Computed values

Calculations on boron substituting for selenium in Zn4SeS3 (P-43m) (atomically ordered alloy) with DD-RSH-CAM yield a d_min(B–Zn), q = -1 of 2.11 Å, a magnitude of the B displacement from its lattice site for defect charge -1 of 0.00 Å, a d_min(B–Zn), q = -2 of 2.04 Å and a magnitude of the B displacement from its lattice site for defect charge -2 of 0.00 Å.